Simulation summary

Na2BiSbO4 (C2) by r2SCAN+D3(BJ) → hole mass (harmonic mean over directions) 1.108 m_e
B2 strontium sulphide by v2-sregTM → hole mass (harmonic mean over directions) 0.456 m_e
Cu2CdSiSe2Te2 (C2) by PBEsol → hole mass (harmonic mean over directions) 0.132 m_e
selenium trioxide (Cmcm), at 2 GPa by rev-vdW-DF2 (remark: doubtful) → hole mass (harmonic mean over directions) 2.409 m_e